* La2Mo2Si2C (No. 12): DFT (r2SCAN) barycentre of the filled part of the Si 3p band referenced to the Fermi energy -2.67 eV, C 2p PDOS per atom integrated over occupied states 3.1, barycentre of the filled part of the C 2p band referenced to the Fermi energy -3.04 eV
* YbPdP (No. 109): DFT (r2SCAN) barycentre of the filled part of the P 3p band referenced to the Fermi energy -3.56 eV
* Na3Sc3CrTe8 (R-3m): r²SCAN+rVV10 barycentre of the filled part of the Te 5p band referenced to the Fermi energy -2.03 eV
* Li4CuPu3Se8 (C2/m): DFT (r2SCAN) barycentre of the filled part of the Se 4p band referenced to the Fermi energy -2.56 eV
* MnTa2Se2S4 (No. 9): r²SCAN+rVV10 barycentre of the filled part of the S 3p band referenced to the Fermi energy -3.39 eV
* Y2MgInC (No. 123): DFT (r2SCAN) barycentre of the filled part of the C 2p band referenced to the Fermi energy -1.94 eV
* NpTiS3 (No. 62): DFT (r2SCAN) barycentre of the filled part of the S 3p band referenced to the Fermi energy -3.91 eV
* La6Te3SeS2 (No. 12): r²SCAN+rVV10 barycentre of the filled part of the Te 5p band referenced to the Fermi energy -3.73 eV, Se 4p PDOS per atom integrated over occupied states 4.4, barycentre of the filled part of the Se 4p band referenced to the Fermi energy -4.55 eV, S 3p PDOS per atom integrated over occupied states 4.4, barycentre of the filled part of the S 3p band referenced to the Fermi energy -4.80 eV
* Sc4AuC2As (No. 187): DFT (r2SCAN) barycentre of the filled part of the As 4s band referenced to the Fermi energy -10.69 eV, As 4p PDOS per atom integrated over occupied states 3.9, barycentre of the filled part of the As 4p band referenced to the Fermi energy -2.64 eV
* Ca2GaGeAs (No. 11): r²SCAN+rVV10 barycentre of the filled part of the Ge 4p band referenced to the Fermi energy -2.06 eV, As 4s PDOS per atom integrated over occupied states 1.7, barycentre of the filled part of the As 4s band referenced to the Fermi energy -10.71 eV, As 4p PDOS per atom integrated over occupied states 4.6, barycentre of the filled part of the As 4p band referenced to the Fermi energy -2.35 eV
* Tl2CoCr2Se6 (No. 12): DFT (r2SCAN) barycentre of the filled part of the Cr 3d band referenced to the Fermi energy -2.10 eV, Se 4p PDOS per atom integrated over occupied states 4.5, barycentre of the filled part of the Se 4p band referenced to the Fermi energy -2.86 eV
* La6Bi3AsTe2 (No. 12): r²SCAN+rVV10 barycentre of the filled part of the Te 5s band referenced to the Fermi energy -12.08 eV, Te 5p PDOS per atom integrated over occupied states 4.4, barycentre of the filled part of the Te 5p band referenced to the Fermi energy -3.87 eV